First-principles data

* Ru2O2(SO4) (Pnma): r2SCAN+rVV10 V/N 11.2 Å³/atom
* monoclinic SnYSrSb3 (P2_1/m, No. 11): r²SCAN V/N 34.1 Å³/atom